Computed values

## β-Ga2O3 (C2/m, no. 12), Be–Cl complex (Be_Ga–Cl_O)
HSE results
magnetic moment (q = +1): 1 μ_B
magnetic moment (q = 0): 0 μ_B

## CuYSrSe2S (Cmcm, no. 63), (001) surface, terminated by half a plane of SrCuS, with Se beneath, from the bulk band edges
r²SCAN results
E_vac − E_CBM: 3.36 eV

## ordered Hf0.875Zr0.125O2 (P1, no. 1), native O interstitial (O_i), at the allowed chemical potentials that minimize its formation energy
r²SCAN with HSE06 band edges results
remark: further charges may be stable
formation energy (charge +1, Fermi level at VBM): 1.93 eV
formation energy (charge 0, Fermi level at VBM): 2.75 eV
formation energy (charge -1, Fermi level at VBM): 5.32 eV
formation energy (charge -2, Fermi level at VBM): 7.11 eV

## Mo3Y2O12 (P-421m, no. 113), Eu dopant on an Y site (Eu_Y)
r²SCAN with HSE06 band edges results
ZPL for capture of a valence-band hole (initial charge state -1): 3.63 eV
Franck–Condon shift for hole capture at charge -1: 0.54 eV
mean phonon energy of the q → q + 1 hole-capture transition with q = -1: 75 meV
lower bound on the HR factor for hole capture at charge -1: 7.1
classical barrier height Eb for nonradiative h⁺ capture at q = -1: 4.46 eV
vertical emission energy for radiative hole capture by the -1 state: 3.09 eV

## MgCu2SiS4 (I-42m, no. 121), Al dopant on a Mg site (Al_Mg), at the allowed chemical potentials that minimize its formation energy
r²SCAN with HSE06 band edges results
remark: further charges may be stable
formation energy (charge +1, Fermi level at VBM): -0.17 eV
formation energy (charge -1, Fermi level at VBM): 5.12 eV

## Ba5As4 (Cmce, no. 64), (100) surface, As-terminated, with 2 Ba beneath, from the bulk band edges
HSE results
E_vac − E_CBM: 3.18 eV

## cubic AlN (F-43m, no. 216), Ti dopant on an Al site (Ti_Al), at the allowed chemical potentials that minimize its formation energy
r²SCAN with HSE06 band edges results
remark: further charges may be stable
formation energy (charge +1, Fermi level at VBM): -1.68 eV

## inverse spinel SnZn2O4 (P4122, no. 91), native O interstitial (O_i)
r²SCAN with HSE06 band edges results
remark: further charges may be stable
emission bandwidth at 300 K for electron capture by a center of charge +1: 0.55 eV